DFT results

BaSr3Ca3 [R-3] by r²SCAN => magnetic moment 0.00 Bohr magnetons per atom
Rb6AlSb3 [P21/m, #11], conduction electrons by HSE06 + SOC => peak relaxation-time-normalized power factor at 600 K 8.8 ×10¹⁰ W/(m K² s)
Au2O(SeO3)2 [Pba2], Gd on Au's site, in equilibrium with the phases into which the crystal would decompose by r2SCAN+rVV10 with HSE06 band edges (remark: further charges may be stable) => formation energy for EF in the middle of the band gap 1.76 eV
Y2Co17H3 [R-3m] by r2SCAN + SOC => local orbital moment on Y for spin quantisation along the c axis -0.019 Bohr magnetons, Y orbital moment for magnetization along the a axis -0.018 Bohr magnetons
CaIrIn2Al2 [Pmma], 193Ir Mössbauer spectrum by r²SCAN => Ir quadrupole splitting -0.35 mm/s, EFG Vzz (Ir) -2.25 ×10²¹ V/m², Ir quadrupolar asymmetry parameter ηQ 0.17
CsAuBr2 [R-3m] by r2SCAN+rVV10 => Au NQCC (absolute value) 507 MHz, highest pure quadrupole resonance frequency of gold 254 MHz
EuPtGe3 [I4mm] by r²SCAN => Re εr at 633 nm wavelength 0.50
RbRhF6 [R-3] by r2SCAN shifted to the HSE06 gap => absorption coefficient at 589 nm from direct transitions 12 per μm